HSE06 on r2SCAN geometries predicts that an O atom (bonded to 4 Zn; 2.76 Å from the defect) at interstitial H (charge -1; as H on metal; nearest metals Zn at 1.6 Å, Zn at 1.7 Å, Zn at 2.4 Å, Zn at 2.5 Å and In at 3.1 Å) in amorphous InZnO_x (In/Zn = 1/5) (remark: such values missed their lab check; a learned potential made the glass; usually not the lowest form at this charge; the sign means little, as η is near 1) has a ¹⁷O C_Q of -0.86 MHz.
HSE06 predicts that W on Ti's site in tetragonal SrTiO3 [I4/mcm] (charge +1, spin 1/2, about C1 symmetry, nucleus: O with 1 Ti at 1.96 Å, 1 W at 1.97 Å and 2 Sr at 2.72 to 2.81 Å, 1.97 Å from the atom with the most spin) (remark: some of the distortion may be the host's own) has a smallest-magnitude principal value of the ¹⁷O hyperfine tensor of 1.16 MHz, an intermediate-magnitude principal value of the ¹⁷O hyperfine tensor of 5.99 MHz, a ¹⁷O HFC principal value A_ii (greatest in magnitude) of 6.65 MHz and an A_iso^core(¹⁷O) of -0.40 MHz.
r2SCAN+rVV10 with PBEsol's Born charges and ε∞ predicts that rutile TiO2 with 1 In for Ti and 1 Ta for Ti in 16 formula units (lowest arrangement found, stress-free, space group Cm, the ideal rutile cell's axes a ≤ b, single domain at 0 K and fixed strain) (remark: this method missed its lab check; the rutile cell can't hold a distortion that may lower it; a very soft mode makes the permittivity uncertain along one axis; functionals disagree on how polar it is; the cell is polar, so this may be a frozen ferroelectric's response; undoped rutile TiO2 comes out much too soft) has a minimum principal static relative permittivity of 291, an intermediate principal value of the static permittivity tensor of 448 and a largest principal static dielectric constant of 680.
LAK on r2SCAN geometries predicts that a Zn atom (bonded to 4 O; 2.94 Å from the defect) at an O vacancy holding two H (charge +2; as one H on metal and a hydroxyl; the missing O was bonded to 2 In and 2 Zn; nearest metals Zn at 1.9 Å, In at 2.4 Å, Zn at 2.7 Å, In at 2.7 Å and Zn at 3.1 Å) in amorphous In-Zn oxide (In:Zn = 1:2) (remark: such values missed their lab check; a learned potential made the glass; the sign means little, as η is near 1) has a QCC C_Q for Zn-67 of -16.5 MHz.
r2SCAN predicts that Alᵢ in zinc-blende ZnS [F4̄3m] (in the lowest form on its migration path) (remark: a rival form or path lies close; not checked against measurements) has a min eig(P_ij), elastic dipole tensor, q = +1, E_F − E_VBM = 0 (positive for expansion) of 6.8 eV, an intermediate principal value of the elastic dipole tensor (positive = expansive) for charge state +1, Fermi level at the VBM of 11.6 eV and a largest principal value of the elastic dipole tensor in charge state +1 with the Fermi level at the VBM (positive for lattice expansion) of 11.6 eV.
r2SCAN predicts that substitutional Ga on the Si site at the core of a vacancy-type Frank partial in elemental silicon (Si) [Fd3̄m] (Burgers vector 1/3⟨111⟩, line along ⟨110⟩, fault plane (111), core structure: 5/7 ring, with every atom fourfold, one defect per 15.4 Å of line) (remark: this method missed its lab check) has a binding energy to the dislocation (positive = attractive) at a Fermi level 0.15 eV above the VBM of 0.80 eV and a binding energy to the dislocation (positive = attractive) at a Fermi level 0.54 eV above the VBM of 0.48 eV.
HSE06-D3(BJ)//r2SCAN+rVV10 predicts that the etch step *Ga + *PH2 + HBr(g) → *Ga-Br + PH3(g) (HBr turning PH2 into PH3; once the site has reacted with 2 HBr) on unpassivated GaP(110) surface (1.25 nm² cell) (remark: not checked against measurements; a better way to the gas may need less; a higher saddle may lie on the way; the saddle covers only a later part of the step) has an overall energy barrier, desorption included (largest energy rise from any state to any later state) of 1.31 eV.
r2SCAN gives Beᵢ in wurtzite gallium mononitride [P6₃mc] (charge +2, C3v symmetry) a ⟨d(Be–N)⟩ over 3 N neighbors of the defect Be of 1.679 Å and a total spin moment m_spin of 0 Bohr magnetons.
r2SCAN gives a Zn atom (neighbours O at 1.92, 1.97, 2.00 and 2.21 Å; nearest metal Zn at 2.91 Å; 2.33 Å from the defect) at interstitial H (charge +1; as a hydroxyl; nearest metals Zn at 2.3 Å, Zn at 2.4 Å, Ga at 2.8 Å, Zn at 3.1 Å and Ga at 3.2 Å) in amorphous oxide with a metal composition of In:Ga:Zn = 1:1:2 (remark: not checked against measurements; a learned potential made the glass; without the cell's charged background, about 0.2 eV higher per unit of positive charge; with the core hole its sign may differ) an initial-state ΔBE(Zn 1s) vs. the Zn mean in the defect-free film of 0.59 eV and a Zn 1s binding energy shift in the initial-state approximation, relative to the same atom without the defect of 0.39 eV.
HSE06 gives Ga on Al's site next to Ge on Al's site in wurtzite AlN [P63mc] (charge 0, spin 1/2, about Cs symmetry, nucleus: N with 3 Al at 1.86 to 1.89 Å and 1 Ge at 1.99 Å, 1.99 Å from the atom with the most spin) (remark: this charge is never the stable one) a ¹⁴N isotropic hyperfine coupling constant of 72.0 MHz, a ¹⁴N anisotropic hyperfine constant b (A∥ = a + 2b) of 5.54 MHz, a C_Q(¹⁴N) of 1.42 MHz, an EFG asymmetry parameter η of 0.27, an atomic spin population (Voronoi partitioning) of 0.131 electrons and an integrated s spin density inside the atomic PAW sphere of 0.023 electrons.
TASK on r2SCAN+rVV10 geometries predicts that a shorted capacitor of polar (Pca21) Hf0.5Zr0.5O2 (001) between Ta-ended TaN(111) electrodes (8 cation planes thick, ordered alloy, rock-salt TaN strained to fit the film, abrupt single-domain model, polarization counted from cubic fluorite, with 1/2 O added and 1/2 H added for each outermost cation at its top interface, polarized away from the top interface) (remark: not checked against measurements; an electrode reconstructed; an electrode reconstructed in the reference capacitor) has a change in electron barrier height at the top interface relative to the stoichiometric interface of -0.82 eV.
LAK on r2SCAN geometries predicts that an O atom (bonded to 3 In and 1 Zn; 3.33 Å from the defect) at an O vacancy holding one H (charge +1; as H on metal; the missing O was bonded to 3 In; nearest metals In at 2.1 Å, In at 2.2 Å, In at 2.5 Å, Zn at 3.1 Å and Zn at 3.1 Å) in amorphous InZnO_x (In/Zn = 2/1) (remark: such values missed their lab check; a learned potential made the glass) has a ¹⁷O C_Q of 2.93 MHz.
HSE06 gives Cd on Sn's site in rutile SnO2 [P42/mnm] (charge -1, spin 1/2, about C2h symmetry, nucleus: O with 2 Sn at 2.04 Å and 1 Cd at 2.15 Å, with the most spin, mean of 2 alike) a p-projected spin magnetization within the atom's PAW sphere of 0.228 electrons.
HSE06 predicts that Zr_Mg in magnesium monoxide (MgO) [Fm3̄m] (charge +1, spin 1/2, about D4h symmetry, nucleus: O with 5 Mg at 2.06 to 2.14 Å and 1 Zr at 2.18 Å, 2.18 Å from the atom with the most spin, mean of 4 alike) has an isotropic ¹⁷O hyperfine constant A_iso of -0.54 MHz, an electron–nuclear dipolar coupling constant T for ¹⁷O (A∥ = A_iso + 2T) of -6.88 MHz, an electric quadrupole interaction constant eQV_zz/h of O-17 of -0.86 MHz, an EFG asymmetry parameter η of 0.74, an atomic spin population (Voronoi partitioning) of 0.060 electrons and a p-projected spin magnetization within the atom's PAW sphere of 0.020 electrons.
RPBE on rescaled r2SCAN geometries gives a freestanding 1.17-nm-thick (101̄0)-oriented thin film of elemental ruthenium (Ru) [P6₃/mmc] (10 atomic layers, both faces Ru-terminated and cut 0.78 Å above the next layer, with 8.7 Cl atoms/nm² adsorbed in an ordered layer on the top face) (remark: this method missed its lab check on elements' work functions) a (Φ_top + Φ_bottom)/2 of 4.84 eV.
LC-ωPBE-D3(BJ)/SMD//B3LYP-D4 gives the wet-etch step in which aqueous OH⁻ with N(CH₃)₄⁺ cleaves the Ge-Ge bond of GeH(GeH₃)(OH)-GeH₃ (cluster model of Ge) (3 further explicit waters, etchant at 1 mol/L, its parts already together, associative path) (remark: this method missed its lab check; the vibrations don't confirm a saddle) a ΔG(separated reactants → TS2) for Ge–Ge bond cleavage at 25 °C of 74.7 kJ mol⁻¹.